Simulation summary

[PBE] ZrAl4C4 (space group P-3m1, no. 164), P = 8 GPa: density of states within about 0.4 eV of the Fermi energy = 0.120 states/eV per atom
[PBE] Mo2RbO6 (space group Fd-3m, no. 227): density of states within about 0.4 eV of the Fermi energy = 0.455 states/eV per atom, spin polarization ratio near the Fermi energy = 41.84 %, largest atomic spin magnetic moment = 0.338 μB